First-principles data

MACE-MPA-0+D3(BJ) (machine-learned potential) gives BiSbSTe2 [C2/m] a K_0 of 33 GPa.

r2SCAN predicts that a (0001) slab of rhombohedral Bi (film thickness 7.8 Å) has a DOS near E_F (about ±0.2 eV) of 0.132 states/eV per atom.